the reaction Ru(acac)2(CO)2* + O* → Ru(CH3C(O)CHC(CH2)O)(acac)(CO)2* + OH* on Ru(0001) (acac: acetylacetonate) was studied in r²SCAN+rVV10//rev-vdW-DF2 (remark: the same calculation in rev-vdW-DF2 missed its lab check), where its activation barrier from the separately adsorbed reactants equals 1.36 eV.
Within r²SCAN+rVV10//rev-vdW-DF2, Al(CH3)3* + MoOF4* → Al(CH3)3F* + MoOF3* on Mo(110) (remark: the same calculation in rev-vdW-DF2 missed its lab check; the barrier may be too low, as DFT didn't follow the whole path) is found to have an activation barrier from the separately adsorbed reactants of 0.36 eV.